Within HSE, the (100) surface of MgMnCu2S4 [I-42m] (8.0 Å film) (remark: doubtful: it includes the strain energy of another functional's geometry) is found to have a surface formation energy of 0.81 J m-2.
Within optB86b-vdW, the (100) surface of Pu2Pt2In [P4/mbm] (11.3 Å film) (remark: not the ground state; doubtful: it includes the strain energy of another functional's geometry) is found to have a surface formation energy of 1.60 J m-2.
Within GGA-PBEsol, the (010) surface plane of orthorhombic Hf3Rh2PdGaAl2 [Amm2, #38] (18.6 Å film) is found to have a surface formation energy of 2.40 J m-2.
Within r²SCAN, the (100) surface plane of tetragonal Ti5In2Sb [I4/mmm, #139] (4.1 Å film) is found to have a surface formation energy of 1.44 J m-2.
Within MACE-MPA-0 (machine-learned potential), the (001) surface of Co8Au [I4/mmm] (5.3 Å film) is found to have a surface formation energy of 2.23 J m-2.
Within r²SCAN, the (10-10) surface plane of trigonal Cd6SSe5 [P31m, #157] (12.8 Å film) is found to have a surface formation energy of 0.33 J m-2.
Within HISS, the (11-20) surface of CaMg5As4 [P-3m1] (8.6 Å film) (remark: doubtful: it includes the strain energy of another functional's geometry) is found to have a surface formation energy of 0.86 J m-2.
Within GGA-PBEsol, the (10-10) surface of Y3PBi2 [P-3m1] (14.6 Å film) is found to have a surface formation energy of 1.31 J m-2.